Simulation summary

formula & symmetry & system & functional & shortest He-Ti interatomic distance [angstrom] & shortest He-Si interatomic distance [angstrom] & d(He–nearest ideal Ti site) [angstrom] & He hop length [angstrom] \\
\hline
titanium disilicide & Cmcm & interstitial helium (He_i) diffusion, He at the maximum of the energy profile for [001] diffusion, with 2 Ti and 4 Si as neighbors & r²SCAN & 1.81 & 2.26 & 1.66 & 1.77 \\